DFT results

ordered Hf₀.₅Zr₀.₅O₂ (P2₁, monoclinic), H on the O site (HO), Wyck. 2a, frac. coords. 0.43 0.14 0.37 by DD-RSH-CAM (remark: further charges may be stable) → (+1/0) CTL above the VBM 5.62 eV, (+1/0) CTL below the CBM 1.12 eV, (0/-1) CTL above the VBM 5.67 eV, (0/-1) CTL below the CBM 1.07 eV
Li3HoSb2 (P-3m1), Mg on Ho's site by HSE06 (remark: 4f levels left out) → (0/-1) CTL above the VBM 0.00 eV, (0/-1) CTL below the CBM 0.14 eV
α-OSn (P4/nmm, tetragonal), Li interstitial defect (Liᵢ) by HSE06 → (+1/0) CTL above the VBM 0.30 eV, (+1/0) CTL below the CBM 0.01 eV
AuPS4 (P-1), S vacancy, site 2i at 0.19 0.77 0.48 by r2SCAN+rVV10 with HSE06 band edges (remark: From another starting structure this defect rearranged the whole cell, so a lower form exists, its energies are upper limits, and its levels may be wrong) → (0/-1) CTL above the VBM 1.79 eV, (0/-1) CTL below the CBM 0.07 eV
SbSiTe₃ (R3̄, rhombohedral), F on the Te site (FTe) by r2SCAN+rVV10 with HSE06 band edges → (+1/0) CTL above the VBM 0.48 eV, (+1/0) CTL below the CBM 0.44 eV
Ca₂O₃Sr (P3̄m1, trigonal), O self-interstitial (Oᵢ) by HSE06 → (+1/0) CTL above the VBM 0.27 eV, (+1/0) CTL below the CBM 4.74 eV, (0/-2) CTL above the VBM 3.27 eV, (0/-2) CTL below the CBM 1.73 eV
Ba₂C₆CaN₆O₆ (R3̄, rhombohedral), Er on the Ca site (ErCa) by r2SCAN with HSE06 band edges (remark: 4f levels left out) → (-1/-3) CTL above the VBM 5.69 eV, (-1/-3) CTL below the CBM 0.34 eV
Ba4MgSi2N6 (Fddd), La on Ba's site, site 16g at 0.12 0.12 0.29 by HSE06 (remark: further charges may be stable) → (+1/0) CTL above the VBM 2.53 eV, (+1/0) CTL below the CBM 0.02 eV
AgCaLaTe₃ (P2₁/m, monoclinic), Te vacancy defect (VTe), on the 2e position, fractional coordinates 0.75, 0.25, 1.0 by HSE06 (remark: further charges may be stable) → (+2/+1) CTL above the VBM 0.60 eV, (+2/+1) CTL below the CBM 0.65 eV, (+1/0) CTL above the VBM 0.68 eV, (+1/0) CTL below the CBM 0.57 eV
Al₂O₇Si₂ (C2/c, monoclinic), O self-interstitial (Oᵢ) by HSE06 → (+1/0) CTL above the VBM 1.78 eV, (+1/0) CTL below the CBM 5.40 eV, (0/-1) CTL above the VBM 3.18 eV, (0/-1) CTL below the CBM 4.01 eV, (-1/-2) CTL above the VBM 3.78 eV, (-1/-2) CTL below the CBM 3.41 eV
antifluorite Cl₆K₂Pt (Fm3̄m, cubic), Cl self-interstitial (Clᵢ) by HSE06 → (+1/0) CTL above the VBM 1.91 eV, (+1/0) CTL below the CBM 1.15 eV, (0/-1) CTL above the VBM 1.93 eV, (0/-1) CTL below the CBM 1.13 eV
ordered Mg₀.₁₂₅Cd₀.₈₇₅Te (F4̄3m, cubic), Li on the Mg site (LiMg) by HSE06 → (0/-1) CTL above the VBM 0.09 eV, (0/-1) CTL below the CBM 1.67 eV
Mg2TeSe (Cm), N on Se's site, site 2a at 0.18 0 0.05 by r2SCAN+rVV10 with HSE06 band edges (remark: further charges may be stable) → (0/-1) CTL above the VBM 0.53 eV, (0/-1) CTL below the CBM 2.48 eV
Mg₆O₈Ti (Fm3̄m, cubic), Al on the Ti site (AlTi) by r2SCAN with HSE06 band edges (remark: further charges may be stable) → (0/-1) CTL above the VBM 1.50 eV, (0/-1) CTL below the CBM 3.96 eV
3C-CSi (F4̄3m, cubic), Pd interstitial defect (Pdᵢ) by HSE06 (remark: further charges may be stable) → (+2/+1) CTL above the VBM 0.13 eV, (+2/+1) CTL below the CBM 2.10 eV, (+1/0) CTL above the VBM 0.93 eV, (+1/0) CTL below the CBM 1.30 eV
La₂MgO₆Ti (P2₁/c, monoclinic), Mg vacancy defect (VMg) by HSE06 → (+2/-2) CTL above the VBM 1.12 eV, (+2/-2) CTL below the CBM 3.82 eV
AsPSiZn (I2₁2₁2₁, orthorhombic), Al on the Si site (AlSi) by r2SCAN with HSE06 band edges → (0/-1) CTL above the VBM 0.04 eV, (0/-1) CTL below the CBM 1.78 eV
orthorhombic S₂Si, P on the Si site (PSi) by r2SCAN+rVV10 with HSE06 band edges → (+1/0) CTL above the VBM 2.04 eV, (+1/0) CTL below the CBM 1.80 eV, (0/-1) CTL above the VBM 2.37 eV, (0/-1) CTL below the CBM 1.47 eV
Al₂B₂BaO₇ (R32, rhombohedral), Si on the B site (SiB) by r2SCAN with HSE06 band edges → (+1/0) CTL above the VBM 3.21 eV, (+1/0) CTL below the CBM 3.17 eV, (0/-1) CTL above the VBM 4.57 eV, (0/-1) CTL below the CBM 1.82 eV
MgAl2S4 (R-3m), Al on S's site by DD-RSH-CAM → (+3/+1) CTL above the VBM 2.04 eV, (+3/+1) CTL below the CBM 1.71 eV, (-1/-3) CTL above the VBM 3.17 eV, (-1/-3) CTL below the CBM 0.58 eV
AlGa₂N₃ (Imm2, orthorhombic), Ga vacancy defect (VGa) by HSE06 (remark: further charges may be stable) → (+3/0) CTL above the VBM 0.91 eV, (+3/0) CTL below the CBM 2.86 eV, (0/-1) CTL above the VBM 1.87 eV, (0/-1) CTL below the CBM 1.89 eV, (-1/-2) CTL above the VBM 2.09 eV, (-1/-2) CTL below the CBM 1.67 eV
hexagonal La₂O₃, Au on the La site (AuLa) by HSE06 → (+4/+3) CTL above the VBM 0.33 eV, (+4/+3) CTL below the CBM 4.95 eV, (+3/+2) CTL above the VBM 0.74 eV, (+3/+2) CTL below the CBM 4.54 eV, (+2/0) CTL above the VBM 1.27 eV, (+2/0) CTL below the CBM 4.01 eV
S₄Y₂Zn (Pnma, orthorhombic), H interstitial defect (Hᵢ) by r2SCAN with HSE06 band edges (remark: further charges may be stable) → (+1/-1) CTL above the VBM 2.06 eV, (+1/-1) CTL below the CBM 1.32 eV
ordered In₀.₅Ga₀.₅N (I4̄2d, tetragonal), N self-interstitial (Nᵢ) by HSE06 (remark: further charges may be stable) → (+2/+1) CTL above the VBM 0.51 eV, (+2/+1) CTL below the CBM 0.99 eV